{"compound": "CuCr3(PO4)4", "space_group": "Pm", "method": "r2SCAN+U", "average Bader volume per Cu atom [Å³]": 9.1, "average Bader volume per Cr atom [Å³]": 7.7, "average Bader volume per P atom [Å³]": 2.8, "average Bader volume per O atom [Å³]": 13.6}
{"compound": "Al2S3", "space_group": "Cc", "lab value": "Al2S3 (P61): cohesive energy = 4.59 eV per atom (heats of formation); Al2S3 (wurtzite, P63mc): density = 2.55 g/cm³", "method": "r²SCAN", "hull distance [meV atom⁻¹]": 7, "crystal binding energy relative to isolated atoms [eV atom⁻¹]": 4.45, "crystallographic density D_x [g/cm3]": 2.29}